| compound | space group | functional | shear modulus μ [GPa] | Young modulus [GPa] | lateral contraction ratio ν | crystallographic density D<sub>x</sub> [g cm⁻³] | hydrostatic bulk modulus [GPa] | elastic anisotropy index Aᵁ |
|---|---|---|---|---|---|---|---|---|
| C13H12O3 | P21 | r²SCAN+rVV10 | 5.9 | 15.2 | 0.29 | 1.38 | 11.4 | 1.1 |